Relaxed structures from a DFT study of a neutral Sc atom on Al's site in H-covered AlN(000-1); H on three top atoms in four

They can include metastable forms, forms that only their symmetry keeps from distorting, and reference structures, such as a clean host or a free molecule. Many lattices were held, and may come from another functional. Learned potentials proposed many of the starting structures, and made any amorphous part.

A slab (59 Al, 27 H, 63 N and 1 Sc atoms), relaxed in r2SCAN+rVV10 with the first 45 atoms held:
150
Lattice="10.7519 0 0 -5.3759 9.3114 0 0 0 27.5" pbc="T T F"
H 3.158 0.852 6
H 8.435 2.309 6
H -0.841 3.047 6
H -2.218 3.955 6
H 3.059 5.413 6
H 4.535 6.151 6
H 3.158 7.059 6
H -2.317 8.517 6
H -0.841 9.255 6
N 3.584 0 6.337
N -1.792 3.104 6.337
N 3.584 6.208 6.337
H 8.96 0 6.707
H 0.896 1.552 6.707
H 6.272 1.552 6.707
H 3.584 3.104 6.707
H 0.896 4.656 6.707
H 6.272 4.656 6.707
H -1.792 6.208 6.707
H -4.48 7.76 6.707
H 0.896 7.76 6.707
Al 3.584 0 8.287
Al 8.96 0 8.287
Al 0.896 1.552 8.287
Al 6.272 1.552 8.287
Al -1.792 3.104 8.287
Al 3.584 3.104 8.287
Al 0.896 4.656 8.287
Al 6.272 4.656 8.287
Al -1.792 6.208 8.287
Al 3.584 6.208 8.287
Al -4.48 7.76 8.287
Al 0.896 7.76 8.287
N 1.792 0 8.875
N 7.168 0 8.875
N -0.896 1.552 8.875
N 4.48 1.552 8.875
N 1.792 3.104 8.875
N 7.168 3.104 8.875
N -0.896 4.656 8.875
N 4.48 4.656 8.875
N -3.584 6.208 8.875
N 1.792 6.208 8.875
N -0.896 7.76 8.875
N 4.48 7.76 8.875
Al 1.793 0.001 10.761
Al 7.167 0 10.753
Al -0.895 1.554 10.762
Al 4.48 1.55 10.76
Al 1.791 3.103 10.754
Al 7.17 3.104 10.76
Al -0.896 4.653 10.761
Al 4.479 4.658 10.761
Al -3.584 6.207 10.752
Al 1.794 6.207 10.76
Al -0.896 7.761 10.761
Al 4.479 7.757 10.76
N 3.584 0 11.375
N 8.961 0 11.368
N 0.896 1.551 11.38
N 6.272 1.555 11.375
N -1.793 3.104 11.378
N 3.585 3.104 11.369
N 0.896 4.658 11.375
N 6.272 4.653 11.374
N -1.79 6.206 11.37
N 3.583 6.208 11.378
N -4.48 7.76 11.372
N 0.897 7.757 11.375
Al 8.96 0 13.246
Al 3.584 3.104 13.245
Al -1.79 6.205 13.247
Al 3.581 -0.001 13.256
Al 0.898 1.549 13.265
Al 6.273 1.557 13.256
Al 8.956 3.103 13.259
Al 0.898 4.659 13.256
Al 6.274 4.652 13.256
Al 3.58 6.209 13.26
Al -4.478 7.762 13.251
Al 0.899 7.755 13.256
N 7.17 0.001 13.862
N 9.85 1.55 13.867
N 4.477 1.554 13.867
N 1.797 3.108 13.866
N 7.169 3.104 13.887
N -0.895 4.654 13.872
N 4.479 4.654 13.863
N -3.581 6.208 13.861
N 1.792 6.207 13.886
N -0.897 7.757 13.861
N 4.48 7.764 13.867
N -3.581 9.306 13.879
Al 7.155 0.003 15.737
Al 4.48 1.546 15.745
Al -0.894 1.558 15.744
Al 1.786 3.105 15.744
Al 4.484 4.668 15.738
Al 7.161 6.208 15.734
Al -0.893 7.765 15.735
Al 4.486 7.756 15.744
Al 7.166 3.104 15.782
Al -0.887 4.642 15.751
Al 1.793 6.209 15.782
Al -3.583 9.309 15.773
N 0.893 1.557 16.34
N 8.954 0.001 16.381
N 6.26 1.54 16.366
N -1.779 3.1 16.385
N 3.586 3.109 16.382
N 0.893 4.642 16.385
N 6.265 4.673 16.357
N -1.79 6.205 16.366
N 3.6 6.212 16.365
N 6.268 7.745 16.371
N 0.885 7.775 16.356
N -1.778 9.308 16.371
Al 3.622 3.149 18.243
Al 6.302 4.612 18.245
Al -1.787 6.199 18.223
Al 0.919 7.711 18.243
Al 3.526 9.301 18.242
Al 6.288 1.616 18.257
Al 8.843 3.111 18.278
Al 0.949 4.76 18.278
Al 3.521 6.226 18.256
Al -4.439 7.78 18.259
Al -1.831 9.286 18.26
Sc 0.907 1.533 18.439
N 4.465 1.555 18.821
N 7.12 3.118 18.809
N -0.889 4.644 18.825
N 4.509 4.703 18.824
N -3.572 6.186 18.821
N 1.804 6.256 18.808
N -0.883 7.738 18.82
N 4.485 7.774 18.82
N 1.737 9.31 18.823
N -3.521 9.202 18.886
N 9.636 1.542 18.968
N 1.911 3.289 18.968
H 4.458 1.561 19.845
H -0.898 4.659 19.849
H 4.507 4.688 19.847
H -3.561 6.19 19.843
H -0.891 7.73 19.843
H 4.482 7.783 19.844
H 1.751 9.303 19.846
H 9.447 1.541 19.972
H 2.005 3.452 19.973

A slab (59 Al, 27 H, 63 N and 1 Sc atoms), relaxed in r2SCAN+rVV10 with the first 45 atoms held:
150
Lattice="10.7519 0 0 -5.3759 9.3114 0 0 0 27.5" pbc="T T F"
H 3.158 0.852 6
H 8.435 2.309 6
H -0.841 3.047 6
H -2.218 3.955 6
H 3.059 5.413 6
H 4.535 6.151 6
H 3.158 7.059 6
H -2.317 8.517 6
H -0.841 9.255 6
N 3.584 0 6.337
N -1.792 3.104 6.337
N 3.584 6.208 6.337
H 8.96 0 6.707
H 0.896 1.552 6.707
H 6.272 1.552 6.707
H 3.584 3.104 6.707
H 0.896 4.656 6.707
H 6.272 4.656 6.707
H -1.792 6.208 6.707
H -4.48 7.76 6.707
H 0.896 7.76 6.707
Al 3.584 0 8.287
Al 8.96 0 8.287
Al 0.896 1.552 8.287
Al 6.272 1.552 8.287
Al -1.792 3.104 8.287
Al 3.584 3.104 8.287
Al 0.896 4.656 8.287
Al 6.272 4.656 8.287
Al -1.792 6.208 8.287
Al 3.584 6.208 8.287
Al -4.48 7.76 8.287
Al 0.896 7.76 8.287
N 1.792 0 8.875
N 7.168 0 8.875
N -0.896 1.552 8.875
N 4.48 1.552 8.875
N 1.792 3.104 8.875
N 7.168 3.104 8.875
N -0.896 4.656 8.875
N 4.48 4.656 8.875
N -3.584 6.208 8.875
N 1.792 6.208 8.875
N -0.896 7.76 8.875
N 4.48 7.76 8.875
Al 1.794 0 10.759
Al 7.168 0 10.753
Al -0.897 1.554 10.761
Al 4.479 1.551 10.762
Al 1.793 3.104 10.753
Al 7.17 3.104 10.759
Al -0.897 4.653 10.761
Al 4.479 4.657 10.762
Al -3.584 6.208 10.752
Al 1.795 6.207 10.759
Al -0.896 7.762 10.762
Al 4.48 7.758 10.761
N 3.582 0 11.377
N 8.962 0 11.369
N 0.896 1.549 11.373
N 6.273 1.554 11.374
N 3.586 3.104 11.375
N 8.958 3.104 11.378
N 0.896 4.658 11.373
N 6.273 4.654 11.373
N -1.791 6.207 11.37
N 3.583 6.208 11.377
N -4.479 7.762 11.375
N 0.897 7.757 11.375
Al 8.96 0 13.246
Al -1.792 6.208 13.247
Al 3.58 0 13.258
Al 0.898 1.548 13.253
Al 6.274 1.555 13.253
Al 3.585 3.103 13.255
Al 8.954 3.104 13.259
Al 0.898 4.659 13.254
Al 6.274 4.653 13.255
Al 3.58 6.208 13.258
Al -4.476 7.765 13.256
Al 0.9 7.754 13.257
N 1.793 0.002 13.89
N 7.17 0 13.862
N 4.482 1.549 13.864
N 9.855 1.55 13.862
N 1.789 3.104 13.863
N 7.165 3.104 13.891
N -0.897 4.657 13.864
N 4.482 4.658 13.864
N -3.582 6.208 13.862
N 1.794 6.205 13.89
N -0.896 7.758 13.863
N 4.48 7.761 13.863
Al 4.489 1.537 15.74
Al -0.893 1.562 15.736
Al 1.775 3.104 15.738
Al -0.893 4.646 15.737
Al 4.489 4.671 15.74
Al 7.157 6.211 15.736
Al -0.889 7.768 15.737
Al 4.487 7.752 15.736
Al 1.782 9.309 15.736
Al 1.794 0.005 15.79
Al 7.162 3.104 15.79
Al 1.795 6.203 15.789
N 3.584 3.104 16.342
N 8.96 0 16.357
N 6.264 1.533 16.378
N 0.883 1.568 16.377
N -1.779 3.104 16.364
N 0.884 4.64 16.377
N 6.265 4.675 16.378
N -1.792 6.208 16.357
N 3.604 6.211 16.377
N 6.265 7.749 16.365
N 0.89 7.77 16.364
N -1.772 9.309 16.377
Al 8.96 0.001 18.212
Al -1.792 6.208 18.211
Al 0.884 1.487 18.273
Al 6.334 1.575 18.274
Al 8.88 3.105 18.253
Al 6.334 4.633 18.274
Al 0.885 4.722 18.273
Al 3.533 6.251 18.273
Al 0.935 7.692 18.253
Al -4.441 7.828 18.253
Al -1.843 9.269 18.273
Sc 3.583 3.104 18.384
N 1.799 0.013 18.795
N 9.816 1.547 18.823
N 7.153 3.104 18.797
N -0.936 4.662 18.823
N -3.559 6.24 18.823
N 1.799 6.196 18.796
N -0.881 7.723 18.823
N 4.495 7.797 18.823
N 1.816 9.28 18.824
N 4.579 1.38 18.941
N 1.592 3.105 18.94
N 4.579 4.829 18.94
H 9.806 1.538 19.846
H -0.946 4.671 19.846
H -3.545 6.245 19.846
H -0.884 7.708 19.846
H 4.492 7.811 19.846
H 1.83 9.274 19.847
H 4.616 1.315 19.961
H 1.517 3.105 19.96
H 4.616 4.894 19.961

A slab (59 Al, 27 H, 63 N and 1 Sc atoms), relaxed in r2SCAN+rVV10 with the first 45 atoms held:
150
Lattice="10.7519 0 0 -5.3759 9.3114 0 0 0 27.5" pbc="T T F"
H 3.158 0.852 6
H 8.435 2.309 6
H -0.841 3.047 6
H -2.218 3.955 6
H 3.059 5.413 6
H 4.535 6.151 6
H 3.158 7.059 6
H -2.317 8.517 6
H -0.841 9.255 6
N 3.584 0 6.337
N -1.792 3.104 6.337
N 3.584 6.208 6.337
H 8.96 0 6.707
H 0.896 1.552 6.707
H 6.272 1.552 6.707
H 3.584 3.104 6.707
H 0.896 4.656 6.707
H 6.272 4.656 6.707
H -1.792 6.208 6.707
H -4.48 7.76 6.707
H 0.896 7.76 6.707
Al 3.584 0 8.287
Al 8.96 0 8.287
Al 0.896 1.552 8.287
Al 6.272 1.552 8.287
Al -1.792 3.104 8.287
Al 3.584 3.104 8.287
Al 0.896 4.656 8.287
Al 6.272 4.656 8.287
Al -1.792 6.208 8.287
Al 3.584 6.208 8.287
Al -4.48 7.76 8.287
Al 0.896 7.76 8.287
N 1.792 0 8.875
N 7.168 0 8.875
N -0.896 1.552 8.875
N 4.48 1.552 8.875
N 1.792 3.104 8.875
N 7.168 3.104 8.875
N -0.896 4.656 8.875
N 4.48 4.656 8.875
N -3.584 6.208 8.875
N 1.792 6.208 8.875
N -0.896 7.76 8.875
N 4.48 7.76 8.875
Al 7.167 0 10.754
Al 4.483 1.548 10.759
Al 9.852 1.552 10.758
Al 1.792 3.104 10.76
Al 7.171 3.104 10.762
Al -0.9 4.656 10.759
Al 4.483 4.66 10.759
Al -3.584 6.207 10.754
Al 1.795 6.211 10.757
Al -0.897 7.763 10.764
Al 4.479 7.756 10.763
Al -3.582 9.307 10.758
N 3.582 0.002 11.384
N 0.89 1.539 11.358
N 6.274 1.554 11.379
N -1.792 3.104 11.383
N 3.597 3.104 11.355
N 0.89 4.668 11.358
N 6.274 4.654 11.379
N -1.792 6.21 11.373
N 3.583 6.206 11.384
N -4.481 7.759 11.378
N 0.895 7.759 11.378
N 3.584 9.309 11.372
Al 0.889 1.534 13.233
Al 3.6 3.103 13.227
Al 0.889 4.672 13.234
Al 3.58 0.002 13.268
Al 6.278 1.556 13.261
Al 8.957 3.103 13.266
Al 6.279 4.651 13.262
Al -1.793 6.212 13.251
Al 3.58 6.205 13.268
Al -4.479 7.759 13.259
Al 0.897 7.758 13.26
Al 3.582 9.306 13.25
N 1.792 3.103 13.754
N 9.853 1.546 13.871
N 4.483 1.555 13.877
N 7.171 3.104 13.898
N -0.899 4.661 13.872
N 4.483 4.652 13.877
N -3.582 6.208 13.869
N 1.79 6.209 13.895
N -0.897 7.76 13.876
N 4.479 7.758 13.876
N -3.586 9.309 13.894
N 1.794 9.31 13.87
Al 7.161 6.21 15.747
Al 1.786 9.308 15.747
Al 4.529 1.534 15.759
Al 9.831 1.53 15.752
Sc 1.792 3.103 15.792
Al 7.178 3.103 15.8
Al -0.92 4.677 15.753
Al 4.529 4.672 15.759
Al 1.782 6.245 15.797
Al 4.483 7.743 15.755
Al -0.892 7.775 15.756
Al -3.594 9.273 15.796
N 3.596 0.009 16.383
N 0.811 1.435 16.431
N 6.297 1.529 16.384
N -1.764 3.103 16.378
N 3.75 3.103 16.445
N 6.298 4.678 16.383
N 0.811 4.771 16.432
N -1.81 6.23 16.384
N 3.596 6.197 16.383
N 6.259 7.722 16.387
N 0.883 7.796 16.387
N 3.566 9.289 16.384
Al -1.791 6.211 18.242
Al 3.585 9.307 18.242
Al 3.523 0 18.281
Al 0.916 1.457 18.304
Al 6.317 1.606 18.276
Al 3.636 3.104 18.282
Al 8.901 3.103 18.273
Al 6.318 4.601 18.275
Al 0.917 4.75 18.304
Al 3.523 6.207 18.281
Al 0.936 7.708 18.279
Al -4.439 7.81 18.279
N 1.799 3.103 18.788
N 7.175 3.103 18.815
N -3.577 6.206 18.849
N -0.888 7.759 18.839
N 4.489 7.759 18.839
N 7.174 0.001 18.85
N 4.499 1.535 18.872
N 9.849 1.55 18.864
N -0.903 4.657 18.864
N 4.499 4.672 18.872
N 1.806 6.225 18.852
N -3.57 9.294 18.852
H 1.804 3.103 19.814
H 4.511 1.512 19.895
H 9.802 1.542 19.886
H -0.951 4.665 19.886
H 4.511 4.695 19.895
H -3.563 6.208 19.873
H -0.898 7.745 19.863
H 4.479 7.773 19.862
H 1.813 9.309 19.873

A slab (59 Al, 27 H, 63 N and 1 Sc atoms), relaxed in r2SCAN+rVV10 with the first 45 atoms held:
150
Lattice="10.7519 0 0 -5.3759 9.3114 0 0 0 27.5" pbc="T T F"
H 3.158 0.852 6
H 8.435 2.309 6
H -0.841 3.047 6
H -2.218 3.955 6
H 3.059 5.413 6
H 4.535 6.151 6
H 3.158 7.059 6
H -2.317 8.517 6
H -0.841 9.255 6
N 3.584 0 6.337
N -1.792 3.104 6.337
N 3.584 6.208 6.337
H 8.96 0 6.707
H 0.896 1.552 6.707
H 6.272 1.552 6.707
H 3.584 3.104 6.707
H 0.896 4.656 6.707
H 6.272 4.656 6.707
H -1.792 6.208 6.707
H -4.48 7.76 6.707
H 0.896 7.76 6.707
Al 3.584 0 8.287
Al 8.96 0 8.287
Al 0.896 1.552 8.287
Al 6.272 1.552 8.287
Al -1.792 3.104 8.287
Al 3.584 3.104 8.287
Al 0.896 4.656 8.287
Al 6.272 4.656 8.287
Al -1.792 6.208 8.287
Al 3.584 6.208 8.287
Al -4.48 7.76 8.287
Al 0.896 7.76 8.287
N 1.792 0 8.875
N 7.168 0 8.875
N -0.896 1.552 8.875
N 4.48 1.552 8.875
N 1.792 3.104 8.875
N 7.168 3.104 8.875
N -0.896 4.656 8.875
N 4.48 4.656 8.875
N -3.584 6.208 8.875
N 1.792 6.208 8.875
N -0.896 7.76 8.875
N 4.48 7.76 8.875
Al 1.794 0 10.769
Al 7.169 0 10.752
Al -0.897 1.555 10.76
Al 4.481 1.55 10.76
Al 1.791 3.105 10.751
Al 7.17 3.104 10.76
Al -0.898 4.655 10.761
Al 4.478 4.656 10.761
Al 1.794 6.207 10.76
Al 7.167 6.206 10.751
Al -0.895 7.762 10.76
Al 4.479 7.756 10.759
N 3.591 0 11.371
N 8.963 0 11.372
N 0.892 1.557 11.368
N 6.274 1.554 11.375
N -1.793 3.106 11.378
N 3.585 3.102 11.373
N 0.895 4.659 11.374
N 6.27 4.652 11.374
N -1.791 6.209 11.373
N 3.583 6.206 11.378
N 0.898 7.758 11.374
N 6.268 7.754 11.368
Al 0.895 1.553 13.249
Al 6.271 7.758 13.25
Al 3.585 0 13.252
Al 8.962 0 13.252
Al 6.278 1.554 13.253
Al 3.583 3.101 13.251
Al 8.955 3.107 13.257
Al 6.271 4.649 13.254
Al 0.894 4.662 13.254
Al -1.793 6.209 13.252
Al 3.579 6.204 13.257
Al 0.902 7.757 13.254
N 1.792 0 13.825
N 7.172 0 13.872
N 4.485 1.555 13.87
N 9.85 1.554 13.871
N 1.792 3.11 13.869
N 7.168 3.104 13.883
N -0.898 4.659 13.873
N 4.478 4.652 13.872
N 1.792 6.207 13.882
N 7.168 6.201 13.87
N -0.891 7.756 13.871
N 4.475 7.756 13.871
Al 4.532 1.555 15.748
Al 9.826 1.596 15.748
Al 1.768 3.151 15.747
Al 7.144 6.16 15.747
Al 4.45 7.715 15.748
Al -0.843 7.755 15.748
Al 7.169 0 15.75
Al 7.167 3.104 15.777
Al -0.897 4.656 15.751
Al 4.479 4.655 15.751
Al 1.791 6.207 15.776
Sc 1.791 0 15.925
N 3.786 0 16.431
N 8.973 0 16.382
N 6.301 1.548 16.381
N 0.794 1.728 16.431
N -1.804 3.131 16.381
N 3.577 3.092 16.382
N 6.254 4.632 16.381
N 0.878 4.679 16.381
N -1.799 6.219 16.382
N 3.572 6.18 16.38
N 6.17 7.583 16.431
N 0.925 7.763 16.381
Al 8.961 0 18.242
Al 3.582 3.102 18.242
Al -1.794 6.209 18.242
Al 3.58 0 18.286
Al 0.896 1.549 18.285
Al 6.314 1.614 18.272
Al 8.883 3.11 18.272
Al 6.303 4.586 18.272
Al 0.928 4.725 18.271
Al 3.507 6.201 18.271
Al 0.939 7.697 18.272
Al -4.48 7.762 18.286
N 1.791 0 18.611
N 7.166 0 18.837
N 7.167 3.103 18.843
N -0.896 4.655 18.836
N 4.48 4.656 18.836
N 1.791 6.208 18.843
N 4.491 1.564 18.869
N 9.839 1.556 18.869
N 1.795 3.12 18.869
N 7.171 6.191 18.869
N -0.885 7.747 18.869
N 4.462 7.755 18.869
H 7.177 -0.001 19.86
H 4.516 1.613 19.891
H 9.784 1.553 19.891
H 1.826 3.166 19.891
H 4.474 4.647 19.86
H -0.902 4.664 19.86
H 7.202 6.144 19.891
H -0.861 7.698 19.891
H 4.407 7.758 19.891

A slab (59 Al, 27 H, 63 N and 1 Sc atoms), relaxed in r2SCAN+rVV10 with the first 45 atoms held:
150
Lattice="10.7519 0 0 -5.3759 9.3114 0 0 0 27.5" pbc="T T F"
H 3.158 0.852 6
H 8.435 2.309 6
H -0.841 3.047 6
H -2.218 3.955 6
H 3.059 5.413 6
H 4.535 6.151 6
H 3.158 7.059 6
H -2.317 8.517 6
H -0.841 9.255 6
N 3.584 0 6.337
N -1.792 3.104 6.337
N 3.584 6.208 6.337
H 8.96 0 6.707
H 0.896 1.552 6.707
H 6.272 1.552 6.707
H 3.584 3.104 6.707
H 0.896 4.656 6.707
H 6.272 4.656 6.707
H -1.792 6.208 6.707
H -4.48 7.76 6.707
H 0.896 7.76 6.707
Al 3.584 0 8.287
Al 8.96 0 8.287
Al 0.896 1.552 8.287
Al 6.272 1.552 8.287
Al -1.792 3.104 8.287
Al 3.584 3.104 8.287
Al 0.896 4.656 8.287
Al 6.272 4.656 8.287
Al -1.792 6.208 8.287
Al 3.584 6.208 8.287
Al -4.48 7.76 8.287
Al 0.896 7.76 8.287
N 1.792 0 8.875
N 7.168 0 8.875
N -0.896 1.552 8.875
N 4.48 1.552 8.875
N 1.792 3.104 8.875
N 7.168 3.104 8.875
N -0.896 4.656 8.875
N 4.48 4.656 8.875
N -3.584 6.208 8.875
N 1.792 6.208 8.875
N -0.896 7.76 8.875
N 4.48 7.76 8.875
Al 1.796 3.112 10.745
Al 7.164 0 10.754
Al 4.478 1.55 10.766
Al 9.844 1.554 10.753
Al 7.167 3.103 10.761
Al -0.896 4.652 10.767
Al 4.48 4.661 10.762
Al -3.582 6.205 10.754
Al 1.796 6.21 10.761
Al -0.896 7.759 10.764
Al 4.481 7.759 10.767
Al -3.577 9.302 10.752
N 0.895 1.549 11.293
N 6.27 1.554 11.383
N 3.589 3.107 11.378
N 8.954 3.105 11.388
N 0.897 4.662 11.384
N 6.272 4.654 11.376
N -1.79 6.206 11.378
N 3.584 6.209 11.387
N -4.478 7.756 11.385
N 0.896 7.757 11.377
N -1.79 9.308 11.389
N 3.58 9.31 11.378
Sc 0.899 1.545 13.338
Al 6.266 1.556 13.268
Al 3.616 3.135 13.26
Al 8.912 3.116 13.274
Al 0.909 4.702 13.27
Al 6.274 4.652 13.26
Al -1.787 6.2 13.259
Al 3.584 6.215 13.273
Al 6.286 7.719 13.272
Al 0.899 7.755 13.26
Al -1.765 9.28 13.275
Al 3.541 9.299 13.26
N 9.691 1.549 13.927
N 4.47 1.554 13.878
N 7.137 3.111 13.904
N 1.876 3.245 13.926
N -0.892 4.649 13.88
N 4.501 4.678 13.881
N 1.801 6.238 13.903
N 7.18 6.176 13.88
N -0.875 7.733 13.881
N 4.483 7.77 13.879
N 1.762 9.304 13.88
N -3.502 9.168 13.956
Al 4.486 1.545 15.759
Al 9.814 1.561 15.777
Al 1.804 3.144 15.776
Al 7.16 3.108 15.802
Al -0.892 4.649 15.759
Al 4.49 4.669 15.758
Al 1.792 6.216 15.801
Al 7.158 6.199 15.756
Al -0.884 7.763 15.757
Al 4.483 7.75 15.759
Al -3.562 9.272 15.829
Al 1.774 9.309 15.758
N 0.887 1.566 16.319
N 6.265 1.539 16.389
N -1.787 3.117 16.401
N 3.599 3.107 16.403
N 0.881 4.658 16.4
N 6.263 4.669 16.396
N -1.794 6.21 16.389
N 3.597 6.206 16.389
N 6.255 7.727 16.399
N 0.888 7.774 16.396
N -1.756 9.309 16.399
N 3.573 9.3 16.403
Al 0.926 1.499 18.23
Al -1.794 6.21 18.248
Al 3.525 0.002 18.283
Al 6.305 1.611 18.281
Al 3.59 3.106 18.257
Al 8.886 3.112 18.287
Al 6.303 4.598 18.285
Al 0.924 4.723 18.287
Al 3.514 6.208 18.281
Al 0.928 7.704 18.284
Al -4.454 7.81 18.283
Al 3.578 9.306 18.257
N 1.786 0.008 18.785
N -0.891 1.555 18.825
N 1.785 3.1 18.825
N 7.163 3.104 18.836
N 1.792 6.211 18.836
N 7.163 0.002 18.856
N 4.482 1.552 18.858
N -0.899 4.659 18.857
N 4.479 4.661 18.856
N 7.167 6.208 18.855
N -0.898 7.76 18.855
N 4.478 7.757 18.859
H -0.861 1.543 19.849
H 1.781 3.069 19.848
H 7.17 0.004 19.88
H 4.485 1.563 19.882
H -0.909 4.676 19.881
H 4.473 4.656 19.879
H -3.567 6.201 19.879
H -0.901 7.741 19.879
H 4.466 7.759 19.882

A slab (59 Al, 27 H, 63 N and 1 Sc atoms), relaxed in r2SCAN+rVV10 with the first 45 atoms held:
150
Lattice="10.7519 0 0 -5.3759 9.3114 0 0 0 27.5" pbc="T T F"
H 3.158 0.852 6
H 8.435 2.309 6
H -0.841 3.047 6
H -2.218 3.955 6
H 3.059 5.413 6
H 4.535 6.151 6
H 3.158 7.059 6
H -2.317 8.517 6
H -0.841 9.255 6
N 3.584 0 6.337
N -1.792 3.104 6.337
N 3.584 6.208 6.337
H 8.96 0 6.707
H 0.896 1.552 6.707
H 6.272 1.552 6.707
H 3.584 3.104 6.707
H 0.896 4.656 6.707
H 6.272 4.656 6.707
H -1.792 6.208 6.707
H -4.48 7.76 6.707
H 0.896 7.76 6.707
Al 3.584 0 8.287
Al 8.96 0 8.287
Al 0.896 1.552 8.287
Al 6.272 1.552 8.287
Al -1.792 3.104 8.287
Al 3.584 3.104 8.287
Al 0.896 4.656 8.287
Al 6.272 4.656 8.287
Al -1.792 6.208 8.287
Al 3.584 6.208 8.287
Al -4.48 7.76 8.287
Al 0.896 7.76 8.287
N 1.792 0 8.875
N 7.168 0 8.875
N -0.896 1.552 8.875
N 4.48 1.552 8.875
N 1.792 3.104 8.875
N 7.168 3.104 8.875
N -0.896 4.656 8.875
N 4.48 4.656 8.875
N -3.584 6.208 8.875
N 1.792 6.208 8.875
N -0.896 7.76 8.875
N 4.48 7.76 8.875
Al 1.781 3.104 10.744
Al 1.795 0.001 10.766
Al 4.485 1.541 10.753
Al 9.852 1.555 10.763
Al 7.169 3.104 10.765
Al -0.9 4.653 10.763
Al 4.486 4.668 10.753
Al -3.583 6.211 10.754
Al 1.795 6.206 10.765
Al -0.894 7.759 10.764
Al 4.482 7.76 10.763
Al 1.793 9.308 10.755
N 3.586 3.104 11.285
N 8.962 0 11.372
N 0.892 1.549 11.384
N 6.276 1.551 11.385
N 8.958 3.104 11.387
N 0.892 4.659 11.384
N 6.276 4.657 11.384
N -1.79 6.208 11.373
N 3.585 6.213 11.388
N -4.478 7.763 11.384
N 0.898 7.756 11.384
N -1.792 9.307 11.388
Al 8.96 0 13.252
Al 0.856 1.535 13.27
Al 6.306 1.526 13.27
Sc 3.584 3.105 13.324
Al 8.949 3.104 13.273
Al 0.856 4.672 13.271
Al 6.307 4.683 13.271
Al -1.791 6.208 13.252
Al 3.591 6.252 13.275
Al 0.903 7.749 13.27
Al -4.473 7.77 13.269
Al -1.786 9.269 13.274
N 1.797 0.008 13.902
N 4.561 1.414 13.926
N 9.824 1.543 13.882
N 1.631 3.104 13.925
N 7.16 3.104 13.902
N -0.927 4.665 13.883
N 4.561 4.796 13.927
N -3.56 6.231 13.881
N 1.797 6.2 13.902
N -0.887 7.728 13.882
N 4.489 7.793 13.882
N 1.816 9.288 13.882
Al 1.792 0 15.803
Al 4.509 1.504 15.778
Al -0.899 1.558 15.759
Al 1.736 3.105 15.777
Al 7.169 3.104 15.803
Al -0.899 4.651 15.759
Al 4.509 4.705 15.778
Al -3.587 6.214 15.758
Al 1.792 6.209 15.803
Al -0.889 7.76 15.759
Al 4.487 7.761 15.759
Al 1.79 9.306 15.759
N 3.584 3.105 16.324
N 8.96 0.001 16.398
N 6.281 1.535 16.402
N 0.877 1.554 16.402
N -1.775 3.104 16.39
N 0.877 4.655 16.402
N 6.281 4.674 16.401
N -1.792 6.208 16.397
N 3.595 6.224 16.401
N 6.265 7.747 16.39
N 0.889 7.774 16.39
N -1.781 9.297 16.401
Al 3.584 3.105 18.198
Al 8.96 0.001 18.254
Al 0.926 1.488 18.289
Al 6.313 1.61 18.289
Al 8.894 3.104 18.282
Al 6.313 4.599 18.288
Al 0.926 4.721 18.289
Al -1.792 6.208 18.253
Al 3.514 6.216 18.287
Al 0.929 7.703 18.282
Al -4.446 7.818 18.283
Al -1.862 9.306 18.288
N 4.477 1.559 18.825
N 1.799 3.105 18.825
N 7.171 3.105 18.84
N 4.477 4.651 18.825
N 1.791 6.212 18.839
N -3.585 9.31 18.839
N -0.897 1.554 18.856
N -0.897 4.655 18.855
N -3.584 6.21 18.856
N -0.894 7.76 18.856
N 4.482 7.76 18.856
N 1.792 9.31 18.856
H 4.453 1.598 19.848
H 1.845 3.105 19.848
H 4.454 4.612 19.848
H 9.841 1.545 19.879
H -0.911 4.664 19.879
H -3.569 6.217 19.879
H -0.896 7.743 19.879
H 4.481 7.776 19.879
H 1.807 9.301 19.88
